SrCa2Ir (Cmcm) | DFT (r2SCAN) | mean Bader basin volume (Sr): 26.3 Å³ | mean Bader basin volume (Ca): 22.5 Å³ | mean Bader basin volume (Ir): 53.2 Å³
NaCaPS4 (P21/m) | DFT (r2SCAN) | mean Bader basin volume (Na): 10.6 Å³ | mean Bader basin volume (Ca): 13.7 Å³ | mean Bader basin volume (P): 9.7 Å³ | mean Bader basin volume (S): 32.0 Å³
Nb12IrSn3 (Pmmm) | DFT (r2SCAN) | mean Bader basin volume (Nb): 16.7 Å³ | mean Bader basin volume (Ir): 23.8 Å³ | mean Bader basin volume (Sn): 22.2 Å³
RbTlZn₂Cl₈ (P-1) | r²SCAN+rVV10 | mean Bader basin volume (Rb): 28.1 Å³ | mean Bader basin volume (Tl): 18.7 Å³ | mean Bader basin volume (Zn): 12.4 Å³ | mean Bader basin volume (Cl): 31.4 Å³
Sr₃Mg₄Pd₄ (Immm) | DFT (r2SCAN) | mean Bader basin volume (Sr): 19.9 Å³ | mean Bader basin volume (Mg): 9.1 Å³ | mean Bader basin volume (Pd): 40.8 Å³
Sc2IrZn (Fm-3m) | DFT (r2SCAN) | mean Bader basin volume (Sc): 10.6 Å³ | mean Bader basin volume (Ir): 29.6 Å³ | mean Bader basin volume (Zn): 18.6 Å³
Pd3PtAl4 (R3) | DFT (r2SCAN) | mean Bader basin volume (Pd): 21.6 Å³ | mean Bader basin volume (Pt): 26.2 Å³ | mean Bader basin volume (Al): 6.1 Å³
Hf₂C (Pnma) | DFT (r2SCAN) | mean Bader basin volume (Hf): 17.3 Å³ | mean Bader basin volume (C): 14.7 Å³
Rb₃Na₂AgF₉ (C2/m) | DFT (r2SCAN) | mean Bader basin volume (Rb): 24.9 Å³ | mean Bader basin volume (Na): 7.6 Å³ | mean Bader basin volume (Ag): 11.2 Å³ | mean Bader basin volume (F): 15.8 Å³
Ti₃ZnAl₂ (Cmmm) | DFT (r2SCAN) | mean Bader basin volume (Ti): 12.7 Å³ | mean Bader basin volume (Zn): 19.9 Å³ | mean Bader basin volume (Al): 18.9 Å³
GaTi₄Te₈ (F-43m) | r²SCAN+rVV10 | mean Bader basin volume (Ga): 18.4 Å³ | mean Bader basin volume (Ti): 11.5 Å³ | mean Bader basin volume (Te): 36.4 Å³
MnTa₂Se₆ (C2/m) | r²SCAN+rVV10 | mean Bader basin volume (Mn): 10.3 Å³ | mean Bader basin volume (Ta): 13.5 Å³ | mean Bader basin volume (Se): 26.7 Å³
GaAlS₃ (P2₁/m) | r²SCAN+rVV10 | mean Bader basin volume (Ga): 12.3 Å³ | mean Bader basin volume (Al): 5.6 Å³ | mean Bader basin volume (S): 28.8 Å³
FeCo₃Ge (Cmcm) | DFT (r2SCAN) | mean Bader basin volume (Fe): 10.3 Å³ | mean Bader basin volume (Co): 11.2 Å³ | mean Bader basin volume (Ge): 13.3 Å³
Ce₃Ni₂B₂N₃ (I4/mmm) | DFT (r2SCAN) | mean Bader basin volume (Ce): 17.4 Å³ | mean Bader basin volume (Ni): 11.8 Å³ | mean Bader basin volume (B): 6.7 Å³ | mean Bader basin volume (N): 13.4 Å³
Pr2Fe12P7 (P3) | DFT (r2SCAN) | mean Bader basin volume (Pr): 17.6 Å³ | mean Bader basin volume (Fe): 11.0 Å³ | mean Bader basin volume (P): 16.3 Å³